RhPt7B3 in Cm
functional: r²SCAN
spectral extent of optical hyperbolicity: 0.00 eV
average interband ε₂ between 800 and 2500 nm: 44

hafnium gallium nitride Hf₂GaN in R3̄m
functional: r²SCAN
spectral extent of optical hyperbolicity: 0.00 eV
average interband ε₂ between 800 and 2500 nm: 25

Sr-Au-Ga compound Sr₂Au₅Ga₄ in Fmmm
functional: r²SCAN
spectral extent of optical hyperbolicity: 0.00 eV
average interband ε₂ between 800 and 2500 nm: 47

Ba-Pt-Cu-Zn compound Ba₂Pt₄CuZn₃ in P4̄m2
functional: r²SCAN
spectral extent of optical hyperbolicity: 0.00 eV
average interband ε₂ between 800 and 2500 nm: 38

Ba2PtAg in P21/m
functional: r²SCAN
spectral extent of optical hyperbolicity: 0.00 eV
average interband ε₂ between 800 and 2500 nm: 12

Y-Sc-Pd-Al compound YScPd₂Al₄ in Amm2
functional: r²SCAN
spectral extent of optical hyperbolicity: 0.00 eV
average interband ε₂ between 800 and 2500 nm: 30

FeAgAl2 in P4/mmm
functional: r²SCAN
spectral extent of optical hyperbolicity: 0.00 eV
average interband ε₂ between 800 and 2500 nm: 18

Ca3Ni6IrB2 in R-3m
functional: r²SCAN
spectral extent of optical hyperbolicity: 0.00 eV
average interband ε₂ between 800 and 2500 nm: 44